Sb substituting for Si in Ir2AuSi2 in I4/mmm (1 in 18) was studied in LDA, where its density of states within about 0.4 eV of the Fermi level equals 0.203 states/eV per atom. Within r²SCAN, CoRh$_{5}$Mg$_{2}$B$_{2}$ in P4/mbm is found to have a density of states within about 0.4 eV of the Fermi level of 0.404 states/eV per atom, a spin polarisation near the Fermi level of -22.72 % and a largest spin moment on one atom of 2.324 μB. Within r2SCAN+D3(BJ), an I-on-Se substitution (I$_{Se}$) (site 2 of 7) in Pt$_{2}$V$_{2}$SSe$_{7}$ in Pm (substitution level 1/14) is found to have a lattice constant a of 5.990 Å, a lattice constant b of 3.594 Å, a lattice constant c of 12.12 Å, a mean distance from the doped site to its 3 nearest neighbours of 2.831 Å and a change in volume per atom of 3.663 %. Within GGA-PBEsol, a Re-on-Mn substitution (Re$_{Mn}$) in Co$_{8}$Mn$_{3}$Si$_{5}$ in Pm$\bar{3}$m (substitution level 1/6) (remark: doubtful: the average over energy may be far from the value at the Fermi level itself, and can even change the other way) is found to have a density of states within about 0.4 eV of the Fermi level of 0.534 states/eV per atom and a spin polarisation near the Fermi level of -7.12 %. PtCaGe in P2$_{1}$3 was studied in PET-OMat-S (machine-learned potential), where its lowest optical phonon at the zone centre (negative if imaginary) equals 34.61 cm⁻¹. ZrHf$_{2}$S$_{3}$Se$_{3}$ in P31m was studied in rVV10, where its lowest optical phonon at the zone centre (negative if imaginary) equals 53.42 cm⁻¹. Within r²SCAN, the (1 0 1) AlNaH$_{4}$ surface in I4$_{1}$/a (film thickness 4.5 Å) is found to have a surface energy of 0.18 J/m². Within optB86b-vdW, a neutral Se monovacancy (V$_{Se}$) in SnZrS$_{3}$Se in Imm2 (vs. pure elements, 24 atoms/cell) (remark: doubtful: it includes the strain energy of another functional's geometry) is found to have a formation energy of 1.59 eV. Within r²SCAN, the (1 1 0) Pt$_{5}$Fe surface in P4/mmm (film thickness 7.7 Å) is found to have a net magnetic moment of 0.74 μB per atom. Within r²SCAN, RuMo$_{2}$TiN$_{4}$ in P$\bar{3}$m1 is found to have a formation energy of -0.56 eV per atom. An Al-on-Ru substitution (Al$_{Ru}$) (site 1 of 2) in 9R-RuBaO$_{3}$ in R$\bar{3}$m (substitution level 1/6) was studied in GGA-PBEsol, where its density of states within about 0.4 eV of the Fermi level equals 0.561 states/eV per atom. A neutral Na monovacancy (V$_{Na}$) (site 5 of 5) in NiNa$_{4}$TeO$_{6}$ in P$\bar{1}$ (48-atom host supercell) was studied in HSE, where its mean outward shift of the defect site's first shell of neighbours equals 0.085 Å and its largest shift of a host atom equals 0.409 Å. Within TASK, Pd$_{2}$Si in P31m is found to have a density of states within about 0.4 eV of the Fermi level of 0.186 states/eV per atom. In substituting for Pd in TiPd in P4/mmm (1 in 16) was studied in r2SCAN+rVV10, where its density of states within about 0.4 eV of the Fermi level equals 1.095 states/eV per atom. Within TPSS, a sheet of SnFBr in P21/m (2 layers) is found to have an electron affinity of 2.06 eV. the (10$\bar{1}$1) rhombohedral HoOF surface (film thickness 9.7 Å) was studied in HSE, where its ionization potential equals 6.26 eV. A Tc-on-Ru substitution (Tc$_{Ru}$) (site 1 of 3) in tetragonal Ru$_{2}$Ge$_{3}$ (substitution level 1/16) was studied in PET-OMat-S (machine-learned potential), where its substitution energy equals 0.42 eV. An As-on-Si substitution (As$_{Si}$) in WV$_{2}$Si$_{2}$ in P4/mbm (substitution level 1/12) was studied in r²SCAN, where its lattice constant a equals 6.451 Å, its lattice constant c equals 3.232 Å, its mean distance from the doped site to its 9 nearest neighbours equals 2.524 Å and its change in volume per atom equals 0.652 %. ordered GaP$_{0.5}$As$_{0.5}$ in P2$_{1}$/m was studied in GFN1-xTB (tight binding), where its volume equals 24.4 Å³ per atom. Within r²SCAN, AlCs$_{2}$F$_{5}$ in P4/mmm is found to have a hole mass (harmonic mean over directions) of 4.171 m_e, a shear modulus (Hill average) of 17.08 GPa, a Young's modulus (Hill average) of 42.95 GPa, an elastic constant C11 of 51.96 GPa, an elastic constant C12 of 5.74 GPa and an elastic constant C13 of 20.14 GPa. The (100) surface of Rb2MgCl2I2 in I4/mmm (10.2 Å film) was studied in mBEEF, where its calculated smallest direct gap equals 4.064 eV. Within WC, La2Cu2Al3Ga3 in C2 is found to have a density of states within about 0.4 eV of the Fermi level of 0.298 states/eV per atom. Within LDA, the (0 1 0) IrZr$_{2}$P surface in P2$_{1}$/m (film thickness 7.6 Å) is found to have a work function of 3.58 eV. A (11-20) film of MgCu2Se2 (about 8 Å thick (on the ordered crystal's own axes)) was studied in mBEEF, where its ionization potential equals 5.12 eV. Sb$_{3}$AsS$_{6}$ in Pmc2$_{1}$ was studied in rev-vdW-DF2 (remark: doubtful: it includes the strain energy of another functional's geometry), where its formation energy equals -0.32 eV per atom. Co$_{2}$MoSi$_{3}$ in R3m was studied in MACE-MPA-0 (machine-learned potential), where its volume equals 13.8 Å³ per atom. the (1 0 0) Sn$_{4}$CdTe$_{5}$ surface in I4/m (film thickness 9.8 Å) was studied in r²SCAN, where its ionization potential equals 4.19 eV. Within GGA-PBEsol, the (1 1 0) AlFeO$_{4}$ surface in I4$_{1}$md (film thickness 8.7 Å) (remark: not the ground state) is found to have a net magnetic moment of 0.50 μB per atom. Within HISS, a neutral Sc-on-Co antisite in ScCoNiGa in F-43m (32-atom cell) is found to have a density of states within about 0.4 eV of the Fermi level of 0.269 states/eV per atom, a spin polarisation near the Fermi level of 40.42 %, a net spin moment of the cell of 9.084 μB and a largest spin moment on one atom of 1.687 μB. the (10$\bar{1}$1) ScYO$_{3}$ surface in R$\bar{3}$ (film thickness 18.2 Å) was studied in r²SCAN, where its calculated smallest direct gap equals 3.745 eV. Within rMS-RPBEl, a neutral Pb monovacancy (V$_{Pb}$) in Sn$_{2}$PbTe$_{3}$ in Immm (vs. pure elements, 30 atoms/cell) (remark: doubtful: it includes the strain energy of another functional's geometry) is found to have a formation energy of 0.58 eV. A W-on-Ti substitution (W$_{Ti}$) (next to 8 Ga and 4 Ti) in Ga$_{5}$Ti$_{3}$ in Pmmm (substitution level 1/12) was studied in r²SCAN, where its substitution energy equals 1.32 eV.